Simulation summary

Cs2TeI4Br2 (I4/mmm) was studied in r²SCAN+rVV10 shifted to the HSE06 gap, where its static index of refraction (electronic only) equals 2.42, its clamped-ion dielectric permittivity ε(∞) equals 5.84, its index of refraction at 589 nm equals 2.97, its birefringence Δn at long wavelengths equals 0.276, its optical birefringence at 589 nm equals 0.697 and its photon energy hν at the 1 per micron onset of direct absorption equals 2.29 eV. Sn2CaI6 (R-3m) was studied in r²SCAN+rVV10 shifted to the HSE06 gap, where its static index of refraction (electronic only) equals 2.42, its clamped-ion dielectric permittivity ε(∞) equals 5.84, its index of refraction at 589 nm equals 2.64, its birefringence Δn at long wavelengths equals 0.056, its optical birefringence at 589 nm equals 0.089 and its photon energy hν at the 1 per micron onset of direct absorption equals 2.74 eV.